DFT results

crystal & symmetry & case & theory & remark & result \\
\hline
CsAcTeSe & R3m & - & HSE & - & calculated VBM–CBM gap 2.76 eV \\
InNiCu$_{2}$Sn$_{8}$ & I4/mmm & - & MACE-MPA-0 (machine-learned potential) & - & K$_{0}$ 60 GPa \\
CsSiTe$_{3}$ & P-1 & - & HSE & - & calculated VBM–CBM gap 1.81 eV \\
Sc$_{2}$MoAl$_{2}$Ga & C2/m & +5.4% shear strain between [010] and [100] & SCAN+rVV10 & - & average DOS within approximately ±0.2 eV of the Fermi level 0.703 states/eV per atom; strain energy E$_{s}$ 13.10 meV/atom; τ 4.407 GPa \\
Pt$_{3}$TeS$_{3}$Se$_{2}$ & Cm & - & r²SCAN-L & doubtful: it includes the strain energy of another functional's geometry & formation energy -0.38 eV atom⁻¹ \\
IrIn$_{2}$ & C2/m & - & GGA-PBEsol & - & average DOS within approximately ±0.2 eV of the Fermi level 0.432 states/eV per atom; VRH shear modulus G 36.97 GPa; Hill-averaged Young's modulus 99.78 GPa; Poisson's ratio ν$_{H}$ in the Hill approximation 0.349; polycrystalline P-wave velocity 3.680 km/s; S-wave velocity of the polycrystalline material 1.770 km/s \\
InScAl$_{3}$N$_{5}$ & R3m & - & PBE0 & - & calculated minimum direct energy gap 3.385 eV \\
BaPbBO$_{3}$Br & P3 & +2.4% biaxial strain in the (0001) plane, other dimensions held & GGA-PBEsol & - & min. optical phonon freq. at Γ (imag. as negative) 48.32 cm⁻¹; ⟨ε$_{∞}$⟩ 3.365; isotropically averaged refractive index n(λ → ∞) 1.834; extraordinary minus ordinary refractive index -0.042 \\